Calculated properties

[r²SCAN] CaMnBi₂ (100) surface in P4/nmm, t_film = 4.5 Å (remark: not the ground state; doubtful: it includes the strain energy of another functional's geometry): surface energy γ = 0.44 J/m^2
[r²SCAN] zirconium oxide (ZrO₂) in P4₂/nmc, (101) facet, t_film = 14.7 Å: surface energy γ = 1.26 J/m^2; vs experimental value: ZrO2 (tetragonal, P42/nmc): mean surface energy = 0.9 J/m² (powder, nanostructure, surface enthalpy, nanocrystalline, area from XRD crystallite size, oxide melt solution calorimetry)
[GGA-PBEsol] ordered Ni₂Ge₀.₅Si₀.₅ (100) surface in Pmn2₁, t_film = 3.7 Å: surface energy γ = 2.02 J/m^2
[r²SCAN] Li₂ClF (110) surface in P4/mmm, t_film = 21.2 Å: surface energy γ = -0.28 J/m^2